{"formula": "trigonal Ni2Al3", "sg": "P-3m1, #164", "case": "migration of the I interstitial, at rest I takes a site of Al and pushes that atom out, at the highest saddle for diffusion along [001], I next to 6 Ni and 7 Al, host Al displaced off the lattice sites", "xc": "r²SCAN", "energy quantum of the softest of the three localised iodine vibrations with the host held fixed [meV]": 12, "ħω_2 of I in the frozen host (ω1 ≤ ω2 ≤ ω3) [meV]": 22, "vibrational quantum hν of I in a rigid host (stiffest of three modes) [meV]": 22}
{"formula": "amorphous InGaZnO4 capped with amorphous HfO2", "case": "O atom (bonded to 1 H at 0.97 Å, 1 Zn at 2.01 Å and 1 In at 2.10 Å; bonded to the added H; 6.7 Å into the amorphous InGaZnO4 from the interface) at interstitial H (charge +1; 6.8 Å into the amorphous InGaZnO4 from the interface) in a stack", "xc": "r2SCAN ΔSCF on HSE06 geometries", "remark": "atoms' shifts narrowly missed their lab check; one small model of the interface", "core-level shift (CLS) of O 1s from its mean binding energy inside the pristine (defect-free) amorphous InGaZnO4 [eV]": 1.39}